First-principles data

## RbZnI3 (C2/m), (001) surface, 5.8 Å film
HSE06 results
calculated smallest valence-to-conduction band gap at the same k-point: 4.764 eV

## Li₂CaAg₂As₂ (R-3m)
GAM results
density of states N(E) averaged over approximately EF ± 0.2 eV: 0.111 states/eV per atom

## Y₂HfN₃ (I4/mmm), neutral vacancy on the N sublattice (next to 4 Hf and 2 Y), 30-atom supercell, referenced to the pure elements
PET-OMAD-S (machine-learned potential) results
E_form: 4.0 eV

## (100) YAu₂Al₂ surface (I4/mmm), 10.2 Å thick layer
TM results
remark: doubtful: it includes the strain energy of another functional's geometry
surface energy: 1.6 J/m²

## (010) CsNa₂F₃ surface (Immm), 4.6 Å thick layer
WC results
calculated smallest valence-to-conduction band gap at the same k-point: 5.316 eV

## MgV₂O₂F₈, neutral vacancy on the F sublattice (site 2 of 3) in a sheet, 26-atom host supercell
HSE06 results
remark: doubtful
CBM depth below vacuum: 6.8 eV

## RbAgO₂ (Pmmm)
r2SCAN-L results
average volume per atom: 17 Å3/atom

## Mg4Pt2GaSi (P-6m2), (11-20) surface, 6.5 Å film
PBEsol results
E_vac − EF: 4.1 eV